First-principles data

Substitutional Ti on the Hf site in tetragonal HfSiO4 (#141) (net spin 1 μB at charge -1 and 2 μB at charge -2) was studied in DD-r2SCAN, where its ε(-/2-) − Ev equals 6.94 eV and its Ec − ε(-/2-) equals 1.64 eV.
Within r2SCAN+rVV10 on r2SCAN geometries, a single interstitial Au atom in a-Si3N4 (mean over cells' lowest sites) (remark: not checked against measurements; a learned potential made the glass; charge or spin leaves the guest in some cells; the guest binds to a flaw of the glass in some cells; inside a band) is found to have an ε(3+/2+) − Ev of -0.61 eV.
Substitutional Na on the Ga site in rhombohedral ZnInGaO4 (#160) was studied in HSE06 hybrid DFT (remark: the host's gap may be too narrow), where its ε(0/-) − Ev equals 0.56 eV.
Al on Si's site next to Si on C's site in 4H-SiC (P63mc) (in its lowest form at each charge) was studied in r2SCAN meta-GGA (remark: not checked against measurements), where its ε(+/0) − Ev equals 0.39 eV, its dε(+1/0)/dP, referenced to the VBM equals 12 meV/GPa and its d[EC − ε(+1/0)]/dP equals -9 meV/GPa.